According to DFT-r2SCAN, TiAs [P6_3/mmc] has a heat of formation of -1.06 eV atom⁻¹.